Calculated properties

α-Al2O3 (R-3c), interstitial Co, charge -1, atom: O with 3 Al at 1.84 to 1.90 Å and 1 Co at 1.85 Å, 1.9 Å from the defect by r²SCAN -> ground-state Bader charge of O -1.57 e, defect-induced change in the Bader charge on oxygen 0.10 e
hydroxyl-covered monoclinic ZrO2(-111) with a bridging OH density of 4.5 × 10¹⁴ cm⁻², O atom (in C9H17N2O3Zr; bonded to H and O; accepting an H bond from O, donating an H bond to O) of the adsorbed product of the step O-Zr(C5H5)(NMe2)2* + O3 → O-Zr(C5H5)(NMe2)(NMeCH2-OOOH)* (earlier: ZrCp(NMe2)3 binds at O-H and loses NMe2 as HNMe2), adsorbate coverage of 0.75 per nm² by r2SCAN on r2SCAN+rVV10 geometries (remark: the product may have lower forms; less sure, as electrons probably drifted into a level that the hole pulls down) -> O Bader charge (core-hole state, incl. hole charge) -0.39 e, adsorbate Bader electron gain in the core-hole state (overstates charge transfer) 0.22
monoclinic HfO2 (P21/c), F on O's site next to La on Hf's site, charge -2, on the O site with 3 Hf at 2.04 to 2.14 Å by r²SCAN -> Bader partial charge q on one oxygen atom lying 2.4 Å from the defect center -1.29 e, Bader partial charge q on one hafnium atom lying 2.4 Å from the defect center 2.43 e, Bader partial charge q on one hafnium atom lying 2.5 Å from the defect center 2.17 e, Bader partial charge q on one oxygen atom lying 2.6 Å from the defect center -1.33 e, Bader partial charge q on one oxygen atom lying 2.7 Å from the defect center -1.35 e, q_Bader(O) for one atom 2.9 Å from the defect center (lower of 2 distinct values at this distance) -1.34 e
one additional O atom incorporated in an amorphous TaB2 matrix, in one cell, at the most stable site, with nearby atoms B 1.49, Ta 2.07, Ta 2.14, Ta 2.17 Å away by r²SCAN (remark: a most stable site has a host atom moved to another place, and a lower one may have been missed; a learned potential made the glass) -> partial charge on oxygen from Bader analysis -1.45 e, approximate partial volume of O 7.1 Å3, largest displacement of any host atom (here B) 3.19 Å
amorphous InGaZnO4 with 6.9 OH per nm², surface O atom (bonded to Ga and In, and to Ta of the adsorbate; 0.4 Å below the adsorbate-free surface's top heavy atom) beside the adsorbed product of the step O-H* + Ta(NtBu)(NEt2)3 → O-Ta(NtBu)(NEt2)2* + HNEt2, coverage 0.86 per nm² by r2SCAN on r2SCAN+rVV10 geometries (remark: one small patch, and a learned potential made the glass; the surface is metastable, as it has a lower form; the product may have lower forms) -> Bader charge on O in the ground state -1.27 e, O Bader charge (core-hole state, incl. hole charge) -0.78 e
hydroxylated (010) surface of β-Ga2O3 with OH densities of 5.8 nm⁻² (terminal) and 5.8 nm⁻² (bridging), O atom (in C2H5O; bonded to C, and to Ga of the surface; accepting an H bond from O) of the adsorbed product of the step OH* + EtOH → OEt* + H2O, adsorbate coverage of 0.73 per nm² by r2SCAN on r2SCAN+rVV10 geometries (remark: the product may have lower forms) -> Bader charge on O in the ground state -1.24 e, O Bader charge (core-hole state, incl. hole charge) -0.73 e, adsorbate Bader electron gain in the core-hole state (overstates charge transfer) 0.28
4H-SiC (P63mc), Be on Si's site next to interstitial O, 4H polytype, charge -2, on the Si site with 4 C at 1.89 to 1.90 Å, atom: O with 1 C at 1.43 Å, 1 Be at 1.53 Å and 1 Si at 1.82 Å, part of the defect by r²SCAN -> ground-state Bader charge of O -1.41 e
ZrHfO4 (Pc), W-on-Hf substitution paired with an Y-on-Zr substitution, polar orthorhombic phase, alternating Hf/Zr (001) layers, charge state +1 by r²SCAN -> Bader partial charge q on one oxygen atom lying 0.9 Å from the defect center -1.20 e, q_Bader(O) for one atom 2.1 Å from the defect center (lower of 2 distinct values at this distance) -1.32 e, O QTAIM charge (single atom, 2.1 Å from the defect centre, higher-valued of 2 site types there) -1.14 e, Bader partial charge q on one oxygen atom lying 2.6 Å from the defect center -1.25 e, Bader partial charge q on one oxygen atom lying 2.7 Å from the defect center -1.25 e, Bader partial charge q on one oxygen atom lying 2.8 Å from the defect center -1.34 e
a-SiO2 between two W(110) contacts (1.8 extra O/nm²), added O atom (bonded to 3 W at 1.99 to 2.13 Å; 1.2 Å outside the electrode's outer plane) at interstitial O (1.2 Å outside the electrode's outer plane) in a stack by r²SCAN (remark: one small model of the interface; the stack has a lower, rebuilt form) -> Bader charge on O in the ground state -1.17 e
bare rutile TiO2(110), surface O atom (bonded to 3 Ti, and to Hf of the adsorbate; 1.2 Å below the adsorbate-free surface's top heavy atom) beside reacted Hf(NMe2)4 (split into C6H18HfN3 (on O and Ti) and C2H6N (on Ti)), coverage 0.87 per nm² by r2SCAN on r2SCAN+rVV10 geometries (remark: other products may be lower) -> Bader charge on O in the ground state -1.26 e, O Bader charge (core-hole state, incl. hole charge) -0.81 e
OH-terminated α-cristobalite SiO2(101) bearing 4.9 single Si–OH groups per square nanometer, O atom (in C3H9O4Si; bonded to C and Si; accepting an H bond from O) of the adsorbed product of the step O-SiHMe(OEt)* + O3 → O-SiMe(OEt)(OOOH)* (earlier: SiHMe(OEt)2 binds at O-H and loses OEt as EtOH), adsorbate coverage of 0.61 per nm² by r2SCAN on r2SCAN+rVV10 geometries (remark: the product may have lower forms) -> Bader charge on O in the ground state -1.38 e, O Bader charge (core-hole state, incl. hole charge) -0.79 e, adsorbate Bader electron gain in the core-hole state (overstates charge transfer) 0.11
rutile GeO2, Ga-on-Ge substitution paired with interstitial H, charge state 0 by r²SCAN -> Bader partial charge q on one oxygen atom lying 4.6 Å from the defect center -1.30 e